DFT results

[ωB97M-V/C-PCM//B3LYP-D4] aq. reaction forming TiF(OH)2(OOH) plus Ti(OH)3(NH2) from HF plus Ti(OH)2(OOH)(NHTi(OH)3), un-ionized molecules at 1 M in pure water, without explicit solvation (remark: checked against only a few measurements): Gibbs energy of reaction at 25 °C = -94.2 kJ/mol
[HSE06 ΔSCF] Al2O3/Al0.25Ga0.75N(0001) stack, O atom (bonded to 3 Al at 1.86 to 1.91 Å; 2.4 Å from the defect's centre; 1.3 Å into the amorphous Al2O3 from the interface at the N face (000-1) of Al0.25Ga0.75N) at an O vacancy (charge +2; 3.2 Å into the amorphous Al2O3 from the interface at the N face (000-1) of Al0.25Ga0.75N) in a stack (remark: atoms' shifts narrowly missed their lab check; one small model of the interface; the glass has partly ordered; includes a wider rearrangement of the stack; atoms move off their sites; not converged with the cell's size): core-level O 1s binding-energy shift (relative to the same atom without the defect) = 0.76 eV
[ωB97X-D3(BJ)] gas-phase protolytic ligand exchange between MoF6 and (CH3)2NNH2 forming Mo(CH3N(CH3)NH)F5 and HF: Mo-F distance (reacting bond in the first reactant) = 1.82 Å, Mo-F Mayer bond order (reacting bond in the first reactant) = 0.97, Hirshfeld charge on the Mo in the first reactant = 1.15 e, H-N distance (reacting bond in the second reactant) = 1.01 Å, H-N Mayer bond order (reacting bond in the second reactant) = 0.99
[DFT-PBEsol] anatase TiO2 with 4 interstitial H and 1 Ti vacancy in 16 formula units, lowest arrangement found, stress-free, space group P-4, the ideal anatase cell's axes a ≤ b, single domain at 0 K and fixed strain (remark: the same calculation in r2SCAN+rVV10 missed its lab check): mean static permittivity = 52.3, static permittivity along a = 65.6, static permittivity along b = 65.6, static permittivity along c = 25.8
[ωB97M-V//ωB97X-D3(BJ)] dissociative attachment process e + TiHCl → Cl + TiH⁻ in the gas phase (remark: not checked against measurements): thermochemical threshold energy at 0 K = 4.23 eV
[transition-state theory on optB88-vdW//r2SCAN+rVV10] bare Ru(0001), HfCl4 adsorbed on a full inhibitor layer of butylphosphonic acid (bound by BuPO3H2 → PC4H10O3* + ½ H2; 5.7 per nm²), less one molecule per cell,, 1.57 nm² cell, gas at 10 Pa (remark: not checked against measurements; the reference layer relaxed to a lower form; with estimated vibrations): log10 of the equilibrium fractional coverage by the intact molecule, ignoring reactions (250 °C) = -8.9
[transition-state theory on rev-vdW-DF2//r2SCAN+rVV10] hydroxylated monoclinic ZrO2 (-111) surface with a bridging OH density of 4.5 nm⁻², aniline adsorbed, cell footprint 1.33 nm² (remark: not checked against measurements; includes a rearrangement of the surface): Arrhenius activation energy of molecular desorption (250 °C) = 1.35 eV, log10 of the rate constant of molecular desorption in s⁻¹ (150 °C) = 1.6, log10 of the rate constant of molecular desorption in s⁻¹ (250 °C) = 4.7, log10 of the rate constant of molecular desorption in s⁻¹ (350 °C) = 6.8, log10 of the rate constant of molecular desorption in s⁻¹ (450 °C) = 8.3
[LC-ωPBE-D3(BJ)/SMD//B3LYP-D4] aqueous-phase H2O2 oxidation of the Ge-H bond in GeF3-H, stepwise oxidative pathway, 1 M etchant, 3 added explicit waters (remark: this method missed its lab check; in ωB97M-V/SMD it lies below a neighboring minimum, so is no barrier from that side): Gibbs energy of the second transition state relative to the separated reactants (H transfer, 25 °C) = 38.7 kJ/mol
[transition-state theory with Eckart tunneling on r2SCAN-D4//ωB97X-D3(BJ)] the gas-phase ligand exchange Sn(CH3)4 + AlH3 → SnH(CH3)3 + AlH2(CH3) (remark: not checked against measurements): log10 of the rate constant in cm³ molecule⁻¹ s⁻¹ (100 °C, high-pressure limit) = -14.6, log10 of the rate constant in cm³ molecule⁻¹ s⁻¹ (200 °C, high-pressure limit) = -14.3, log10 of the rate constant in cm³ molecule⁻¹ s⁻¹ (300 °C, high-pressure limit) = -14.1, log10 of the rate constant in cm³ molecule⁻¹ s⁻¹ (400 °C, high-pressure limit) = -13.9
[DFT-PBEsol] wurtzite BeO alloyed with Zn at 16.7% of the cation sites, fully relaxed Be40Zn8O48 supercell, one special quasi-random structure (remark: not checked against measurements): static permittivity perpendicular to c (at fixed strain) = 7.64, static permittivity along c (at fixed strain) = 8.55, optical permittivity perpendicular to c = 3.35, optical permittivity along c = 3.43
[B3LYP-D4/C-PCM] first intermediate in the aqueous cleavage of the Si-O bond of Si(OH)3-OSn(OH)3 (a cluster model of a silicate of Sn) by acid hydrolysis with H3O⁺, 3 further explicit waters, etchant at 1 mol/L, associative path; at this point: adduct: Si-O distance (bond to the leaving group) = 1.761 Å
[ωB97X-D3(BJ)] gaseous Ru(EtCp)Et(CO)⁺, doublet, cation of: carbonyl(ethyl)(ethylcyclopentadienyl)ruthenium: Hirshfeld spin population on the ethyl ligand = 0.08, Hirshfeld spin population on the carbonyl ligand = 0.08
[HSE06 on r2SCAN geometries] heavily antimony-doped 3C-SiC (F-43m, doping concentration 1.8×10²¹ cm⁻³, 3.7% Si-site substitution), regularly spaced neutral dopants, constrained to the pristine r2SCAN cell, no SO coupling (remark: not checked against measurements): shift of the valence band edge on doping (aligned at the host's cores) = -0.068 eV, spectral weight kept by the valence band edge = 99 %, share of the valence band edge on Sb = 2.1 %, shift of the conduction band edge on doping (aligned at the host's cores) = -0.162 eV, spectral weight kept by the conduction band edge = 99 %, share of the conduction band edge on Sb = 9.3 %
[LAK on r2SCAN geometries] amorphous In-Ga oxide (In:Ga = 1:1), In atom (with a share of the trapped electrons; neighbours O at 2.02, 2.16, 2.38 and 2.53 Å; nearest metal In at 2.94 Å; 1.75 Å from the defect) at an O vacancy (charge 0; the missing O was bonded to 4 In; nearest metals In at 1.7 Å, In at 2.1 Å, In at 2.5 Å, In at 2.6 Å and Ga at 3.8 Å) (remark: such values missed their lab check, which had only other elements; a learned potential made the glass; includes a lasting rearrangement of the glass): quadrupole coupling C_Q of ¹¹⁵In = -411 MHz, field-gradient asymmetry η = 0.44
[r2SCAN+rVV10] OH-covered wurtzite CoO(0001) (5.7 bridging OH/nm²) as a model for the native oxide on Co, reaction HfCp(OMe)3 → Hf(C5H5)(OMe)2* + OMe* (HfCp(OMe)3 = (cyclopentadienyl)trimethoxohafnium), cell footprint 1.40 nm² (remark: not checked against measurements; other bonds change too): reaction energy (from the separated reactants to the adsorbed products, with the surface annealed) = -2.26 eV
[HSE06 (partly with r2SCAN force constants) + T-matrix and Boltzmann transport] 3C-silicon carbide (F-43m), silicon-site gadolinium, N_defect = 1e20 cm^-3, charge state -1, free-carrier scattering omitted (remark: the same calculation in r2SCAN missed its lab check on dopants that give free carriers; from a small supercell, whose images affect the defect strongly): lattice thermal conductivity at 300 K (with only the defect's mass change) = 192 W/(m K)